DFT results

Q: What does r2SCAN+rVV10 give for the reaction [C8H18O3P]* + Mo(CO)6 → [C8H18O3P]Mo(CO)5* + CO at a full inhibitor layer of octylphosphonic acid (bound by OctPO3H2 + OH* → PC8H18O3* + H2O; 4.1 per nm²), less one molecule per cell, on amorphous SiO2 with 4.1 OH/nm² (1.45 nm² cell) (remark: an unconfirmed saddle; one patch of a glass that a learned potential made; the reference layer relaxed to a lower form; the slab has a lower form)?
A: The transition-state Bader charge of the reacting O atom is -1.53 e, the transition-state Bader charge of the reacting Mo atom is 1.48 e and the transition-state Bader charge of the reacting C atom is 1.12 e.